Relaxed structures from a DFT study of ZrAl3 (I4/mmm); D023 structure, in shear on (001) along [010]

They can include metastable forms, forms that only their symmetry keeps from distorting, and reference structures, such as a clean host or a free molecule. Many lattices were held, and may come from another functional.

The crystal (ZrAl3), relaxed in r2SCAN with its shear strain held at 1.4% and its other strains free:
{"group": "C2/m", "cell": {"a": 17.616, "b": 3.999, "c": 4.0, "beta": 102.32}, "sites": [["Al", "2b", 0, 0.5, 0], ["Al", "2c", 0, 0, 0.5], ["Al", "4i", 0.1256, 0.5, 0.6248], ["Al", "4i", 0.25, 0.5, 0.2496], ["Zr", "4i", 0.1187, 0, 0.1181]]}

The crystal (ZrAl3), relaxed in r2SCAN with its shear strain held at 3.5% and its other strains free:
{"group": "C2/m", "cell": {"a": 17.553, "b": 3.997, "c": 4.002, "beta": 101.17}, "sites": [["Al", "2b", 0, 0.5, 0], ["Al", "2c", 0, 0, 0.5], ["Al", "4i", 0.1256, 0.5, 0.6236], ["Al", "4i", 0.25, 0.5, 0.2491], ["Zr", "4i", 0.1187, 0, 0.1171]]}

The crystal (ZrAl3), relaxed in r2SCAN with its shear strain held at 7% and its other strains free:
{"group": "C2/m", "cell": {"a": 17.489, "b": 3.993, "c": 4.01, "beta": 99.23}, "sites": [["Al", "2b", 0, 0.5, 0], ["Al", "2c", 0, 0, 0.5], ["Al", "4i", 0.1255, 0.5, 0.6214], ["Al", "4i", 0.2499, 0.5, 0.248], ["Zr", "4i", 0.1186, 0, 0.1153]]}

The crystal (ZrAl3), relaxed in r2SCAN with its shear strain held at 10.5% and its other strains free:
{"group": "C2/m", "cell": {"a": 17.464, "b": 3.985, "c": 4.026, "beta": 97.3}, "sites": [["Al", "2b", 0, 0.5, 0], ["Al", "2c", 0, 0, 0.5], ["Al", "4i", 0.1253, 0.5, 0.6188], ["Al", "4i", 0.2498, 0.5, 0.2469], ["Zr", "4i", 0.1185, 0, 0.113]]}

The crystal (ZrAl3), relaxed in r2SCAN with its shear strain held at 14% and its other strains free:
{"group": "C2/m", "cell": {"a": 17.475, "b": 3.971, "c": 4.053, "beta": 95.4}, "sites": [["Al", "2a", 0, 0, 0], ["Al", "2d", 0, 0.5, 0.5], ["Al", "4i", 0.1253, 0.5, 0.1156], ["Al", "4i", 0.2495, 0.5, 0.745], ["Zr", "4i", 0.1183, 0, 0.6098]]}

The crystal (ZrAl3), relaxed in r2SCAN with its shear strain held at 17.5% and its other strains free:
{"group": "C2/m", "cell": {"a": 17.519, "b": 3.953, "c": 4.09, "beta": 93.53}, "sites": [["Al", "2a", 0, 0, 0], ["Al", "2d", 0, 0.5, 0.5], ["Al", "4i", 0.1255, 0.5, 0.1122], ["Al", "4i", 0.249, 0.5, 0.7418], ["Zr", "4i", 0.1179, 0, 0.6055]]}

The crystal (ZrAl3), relaxed in r2SCAN with its shear strain held at 21% and its other strains free:
{"group": "C2/m", "cell": {"a": 17.635, "b": 3.938, "c": 4.118, "beta": 91.64}, "sites": [["Al", "2a", 0, 0, 0], ["Al", "2d", 0, 0.5, 0.5], ["Al", "4i", 0.1251, 0.5, 0.1085], ["Al", "4i", 0.2482, 0.5, 0.7377], ["Zr", "4i", 0.1177, 0, 0.6021]]}

The crystal (ZrAl3), relaxed in r2SCAN with its shear strain held at 25.38% and its other strains free:
{"group": "C2/m", "cell": {"a": 17.858, "b": 3.916, "c": 4.149, "beta": 90.7}, "sites": [["Al", "2b", 0, 0.5, 0], ["Al", "2c", 0, 0, 0.5], ["Al", "4i", 0.1238, 0.5, 0.3985], ["Al", "4i", 0.2468, 0.5, 0.7678], ["Zr", "4i", 0.1176, 0, 0.9031]]}

The crystal (ZrAl3), relaxed in r2SCAN with its shear strain held at 24.94% and its other strains free:
{"group": "C2/m", "cell": {"a": 17.84, "b": 3.931, "c": 4.139, "beta": 90.49}, "sites": [["Al", "2b", 0, 0.5, 0], ["Al", "2c", 0, 0, 0.5], ["Al", "4i", 0.1226, 0.5, 0.4045], ["Al", "4i", 0.2458, 0.5, 0.7713], ["Zr", "4i", 0.1169, 0, 0.9095]]}

The crystal (ZrAl3), relaxed in r2SCAN with its shear strain held at 23.4% and its other strains free:
{"group": "C2/m", "cell": {"a": 17.738, "b": 3.929, "c": 4.136, "beta": 90.35}, "sites": [["Al", "2a", 0, 0, 0], ["Al", "2d", 0, 0.5, 0.5], ["Al", "4i", 0.124, 0.5, 0.1024], ["Al", "4i", 0.2473, 0.5, 0.734], ["Zr", "4i", 0.1175, 0, 0.597]]}

The crystal (ZrAl3), relaxed in r2SCAN with its shear strain held at 24.5% and its other strains free:
{"group": "C2/m", "cell": {"a": 17.812, "b": 3.93, "c": 4.138, "beta": 90.25}, "sites": [["Al", "2b", 0, 0.5, 0], ["Al", "2c", 0, 0, 0.5], ["Al", "4i", 0.123, 0.5, 0.4026], ["Al", "4i", 0.2462, 0.5, 0.7701], ["Zr", "4i", 0.117, 0, 0.9079]]}

The crystal (ZrAl3), relaxed in PBEsol with its shear strain held at 1.4% and its other strains free:
{"group": "C2/m", "cell": {"a": 17.585, "b": 3.987, "c": 3.988, "beta": 102.31}, "sites": [["Al", "2b", 0, 0.5, 0], ["Al", "2c", 0, 0, 0.5], ["Al", "4i", 0.1253, 0.5, 0.6243], ["Al", "4i", 0.25, 0.5, 0.2496], ["Zr", "4i", 0.1187, 0, 0.118]]}

The crystal (ZrAl3), relaxed in PBEsol with its shear strain held at 3.5% and its other strains free:
{"group": "C2/m", "cell": {"a": 17.523, "b": 3.986, "c": 3.991, "beta": 101.15}, "sites": [["Al", "2b", 0, 0.5, 0], ["Al", "2c", 0, 0, 0.5], ["Al", "4i", 0.1253, 0.5, 0.623], ["Al", "4i", 0.25, 0.5, 0.2489], ["Zr", "4i", 0.1187, 0, 0.1168]]}

The crystal (ZrAl3), relaxed in PBEsol with its shear strain held at 7% and its other strains free:
{"group": "C2/m", "cell": {"a": 17.46, "b": 3.981, "c": 4.0, "beta": 99.22}, "sites": [["Al", "2b", 0, 0.5, 0], ["Al", "2c", 0, 0, 0.5], ["Al", "4i", 0.1253, 0.5, 0.6207], ["Al", "4i", 0.2498, 0.5, 0.2476], ["Zr", "4i", 0.1186, 0, 0.1148]]}

The crystal (ZrAl3), relaxed in PBEsol with its shear strain held at 10.5% and its other strains free:
{"group": "C2/m", "cell": {"a": 17.441, "b": 3.97, "c": 4.018, "beta": 97.29}, "sites": [["Al", "2a", 0, 0, 0], ["Al", "2d", 0, 0.5, 0.5], ["Al", "4i", 0.1252, 0.5, 0.1179], ["Al", "4i", 0.2496, 0.5, 0.7461], ["Zr", "4i", 0.1186, 0, 0.6125]]}

The crystal (ZrAl3), relaxed in PBEsol with its shear strain held at 14% and its other strains free:
{"group": "C2/m", "cell": {"a": 17.454, "b": 3.955, "c": 4.045, "beta": 95.39}, "sites": [["Al", "2b", 0, 0.5, 0], ["Al", "2c", 0, 0, 0.5], ["Al", "4i", 0.1251, 0.5, 0.6141], ["Al", "4i", 0.2493, 0.5, 0.2438], ["Zr", "4i", 0.1183, 0, 0.1085]]}

The crystal (ZrAl3), relaxed in PBEsol with its shear strain held at 17.5% and its other strains free:
{"group": "C2/m", "cell": {"a": 17.495, "b": 3.937, "c": 4.082, "beta": 93.53}, "sites": [["Al", "2a", 0, 0, 0], ["Al", "2d", 0, 0.5, 0.5], ["Al", "4i", 0.1251, 0.5, 0.1102], ["Al", "4i", 0.2487, 0.5, 0.7401], ["Zr", "4i", 0.1178, 0, 0.6035]]}

The crystal (ZrAl3), relaxed in PBEsol with its shear strain held at 21% and its other strains free:
{"group": "C2/m", "cell": {"a": 17.612, "b": 3.92, "c": 4.112, "beta": 91.64}, "sites": [["Al", "2a", 0, 0, 0], ["Al", "2d", 0, 0.5, 0.5], ["Al", "4i", 0.1251, 0.5, 0.1064], ["Al", "4i", 0.2477, 0.5, 0.7349], ["Zr", "4i", 0.1174, 0, 0.5992]]}

The crystal (ZrAl3), relaxed in PBEsol with its shear strain held at 28% and its other strains free:
{"group": "C2/m", "cell": {"a": 18.241, "b": 4.064, "c": 4.02, "beta": 92.48}, "sites": [["Al", "2b", 0, 0.5, 0], ["Al", "2c", 0, 0, 0.5], ["Al", "4i", 0.107, 0.5, 0.4926], ["Al", "4i", 0.2296, 0.5, 0.8289], ["Zr", "4i", 0.1137, 0, 0.0006]]}

The crystal (ZrAl3), relaxed in PBEsol with its shear strain held at 26.25% and its other strains free:
{"group": "C2/m", "cell": {"a": 18.074, "b": 4.059, "c": 4.044, "beta": 91.48}, "sites": [["Al", "2a", 0, 0, 0], ["Al", "2d", 0, 0.5, 0.5], ["Al", "4i", 0.1105, 0.5, 0.9737], ["Al", "4i", 0.2313, 0.5, 0.3292], ["Zr", "4i", 0.1135, 0, 0.4825]]}

The crystal (ZrAl3), relaxed in PBEsol with its shear strain held at 25.81% and its other strains free:
{"group": "C2/m", "cell": {"a": 17.855, "b": 3.895, "c": 4.147, "beta": 90.92}, "sites": [["Al", "2b", 0, 0.5, 0], ["Al", "2c", 0, 0, 0.5], ["Al", "4i", 0.1231, 0.5, 0.4027], ["Al", "4i", 0.2459, 0.5, 0.7711], ["Zr", "4i", 0.1172, 0, 0.9079]]}

The crystal (ZrAl3), relaxed in PBEsol with its shear strain held at 25.38% and its other strains free:
{"group": "C2/m", "cell": {"a": 17.84, "b": 3.909, "c": 4.136, "beta": 90.72}, "sites": [["Al", "2b", 0, 0.5, 0], ["Al", "2c", 0, 0, 0.5], ["Al", "4i", 0.1224, 0.5, 0.4069], ["Al", "4i", 0.2452, 0.5, 0.7741], ["Zr", "4i", 0.1167, 0, 0.9127]]}

The crystal (ZrAl3), relaxed in PBEsol with its shear strain held at 25.81% and its other strains free:
{"group": "C2/m", "cell": {"a": 18.03, "b": 4.055, "c": 4.051, "beta": 91.22}, "sites": [["Al", "2a", 0, 0, 0], ["Al", "2d", 0, 0.5, 0.5], ["Al", "4i", 0.1118, 0.5, 0.9672], ["Al", "4i", 0.2321, 0.5, 0.3277], ["Zr", "4i", 0.1135, 0, 0.4761]]}

The crystal (ZrAl3), relaxed in PBEsol with its shear strain held at 24.5% and its other strains free:
{"group": "C2/m", "cell": {"a": 17.779, "b": 3.905, "c": 4.136, "beta": 90.24}, "sites": [["Al", "2b", 0, 0.5, 0], ["Al", "2c", 0, 0, 0.5], ["Al", "4i", 0.1234, 0.5, 0.4014], ["Al", "4i", 0.2463, 0.5, 0.7699], ["Zr", "4i", 0.1171, 0, 0.9072]]}

The crystal (ZrAl3), relaxed in RPBE with its shear strain held at 1.4% and its other strains free:
{"group": "C2/m", "cell": {"a": 17.836, "b": 4.041, "c": 4.042, "beta": 102.3}, "sites": [["Al", "2b", 0, 0.5, 0], ["Al", "2c", 0, 0, 0.5], ["Al", "4i", 0.1252, 0.5, 0.6242], ["Al", "4i", 0.25, 0.5, 0.2496], ["Zr", "4i", 0.1188, 0, 0.118]]}

The crystal (ZrAl3), relaxed in RPBE with its shear strain held at 3.5% and its other strains free:
{"group": "C2/m", "cell": {"a": 17.773, "b": 4.04, "c": 4.045, "beta": 101.14}, "sites": [["Al", "2b", 0, 0.5, 0], ["Al", "2c", 0, 0, 0.5], ["Al", "4i", 0.1252, 0.5, 0.6229], ["Al", "4i", 0.25, 0.5, 0.2488], ["Zr", "4i", 0.1188, 0, 0.1168]]}

The crystal (ZrAl3), relaxed in RPBE with its shear strain held at 7% and its other strains free:
{"group": "C2/m", "cell": {"a": 17.706, "b": 4.036, "c": 4.054, "beta": 99.21}, "sites": [["Al", "2b", 0, 0.5, 0], ["Al", "2c", 0, 0, 0.5], ["Al", "4i", 0.1251, 0.5, 0.6206], ["Al", "4i", 0.2498, 0.5, 0.2474], ["Zr", "4i", 0.1187, 0, 0.1148]]}

The crystal (ZrAl3), relaxed in RPBE with its shear strain held at 10.5% and its other strains free:
{"group": "C2/m", "cell": {"a": 17.686, "b": 4.025, "c": 4.073, "beta": 97.29}, "sites": [["Al", "2b", 0, 0.5, 0], ["Al", "2c", 0, 0, 0.5], ["Al", "4i", 0.125, 0.5, 0.6177], ["Al", "4i", 0.2496, 0.5, 0.2458], ["Zr", "4i", 0.1186, 0, 0.1124]]}

The crystal (ZrAl3), relaxed in RPBE with its shear strain held at 14% and its other strains free:
{"group": "C2/m", "cell": {"a": 17.689, "b": 4.012, "c": 4.103, "beta": 95.4}, "sites": [["Al", "2a", 0, 0, 0], ["Al", "2d", 0, 0.5, 0.5], ["Al", "4i", 0.125, 0.5, 0.1138], ["Al", "4i", 0.2493, 0.5, 0.7434], ["Zr", "4i", 0.1182, 0, 0.6081]]}

The crystal (ZrAl3), relaxed in RPBE with its shear strain held at 17.5% and its other strains free:
{"group": "C2/m", "cell": {"a": 17.726, "b": 3.995, "c": 4.143, "beta": 93.54}, "sites": [["Al", "2a", 0, 0, 0], ["Al", "2d", 0, 0.5, 0.5], ["Al", "4i", 0.1252, 0.5, 0.1095], ["Al", "4i", 0.2486, 0.5, 0.7391], ["Zr", "4i", 0.1177, 0, 0.6024]]}

The crystal (ZrAl3), relaxed in RPBE with its shear strain held at 21% and its other strains free:
{"group": "C2/m", "cell": {"a": 17.837, "b": 3.98, "c": 4.174, "beta": 91.65}, "sites": [["Al", "2a", 0, 0, 0], ["Al", "2d", 0, 0.5, 0.5], ["Al", "4i", 0.1251, 0.5, 0.1059], ["Al", "4i", 0.2476, 0.5, 0.7337], ["Zr", "4i", 0.1173, 0, 0.5984]]}

The crystal (ZrAl3), relaxed in RPBE with its shear strain held at 28% and its other strains free:
{"group": "C2/m", "cell": {"a": 18.431, "b": 4.157, "c": 4.095, "beta": 92.44}, "sites": [["Al", "2a", 0, 0, 0], ["Al", "2d", 0, 0.5, 0.5], ["Al", "4i", 0.1079, 0.5, 0.9898], ["Al", "4i", 0.2264, 0.5, 0.3559], ["Zr", "4i", 0.1131, 0, 0.4996]]}

The crystal (ZrAl3), relaxed in RPBE with its shear strain held at 26.25% and its other strains free:
{"group": "C2/m", "cell": {"a": 18.303, "b": 4.155, "c": 4.111, "beta": 91.45}, "sites": [["Al", "2a", 0, 0, 0], ["Al", "2d", 0, 0.5, 0.5], ["Al", "4i", 0.1106, 0.5, 0.9763], ["Al", "4i", 0.2272, 0.5, 0.3567], ["Zr", "4i", 0.1129, 0, 0.4867]]}

The crystal (ZrAl3), relaxed in RPBE with its shear strain held at 25.38% and its other strains free:
{"group": "C2/m", "cell": {"a": 18.225, "b": 4.136, "c": 4.118, "beta": 90.96}, "sites": [["Al", "2a", 0, 0, 0], ["Al", "2d", 0, 0.5, 0.5], ["Al", "4i", 0.112, 0.5, 0.9678], ["Al", "4i", 0.2296, 0.5, 0.3441], ["Zr", "4i", 0.1132, 0, 0.4779]]}

The crystal (ZrAl3), relaxed in RPBE with its shear strain held at 24.94% and its other strains free:
{"group": "C2/m", "cell": {"a": 18.205, "b": 4.127, "c": 4.118, "beta": 90.72}, "sites": [["Al", "2a", 0, 0, 0], ["Al", "2d", 0, 0.5, 0.5], ["Al", "4i", 0.1126, 0.5, 0.9642], ["Al", "4i", 0.231, 0.5, 0.3371], ["Zr", "4i", 0.1133, 0, 0.4733]]}

The crystal (ZrAl3), relaxed in RPBE with its shear strain held at 24.5% and its other strains free:
{"group": "C2/m", "cell": {"a": 18.019, "b": 3.98, "c": 4.191, "beta": 90.25}, "sites": [["Al", "2b", 0, 0.5, 0], ["Al", "2c", 0, 0, 0.5], ["Al", "4i", 0.1226, 0.5, 0.4083], ["Al", "4i", 0.2448, 0.5, 0.7774], ["Zr", "4i", 0.1163, 0, 0.9152]]}

The crystal (ZrAl3), relaxed in RPBE with its shear strain held at 22.75% and its other strains free:
{"group": "C2/m", "cell": {"a": 17.913, "b": 3.973, "c": 4.187, "beta": 90.71}, "sites": [["Al", "2a", 0, 0, 0], ["Al", "2d", 0, 0.5, 0.5], ["Al", "4i", 0.1242, 0.5, 0.1015], ["Al", "4i", 0.2468, 0.5, 0.7309], ["Zr", "4i", 0.1171, 0, 0.5947]]}
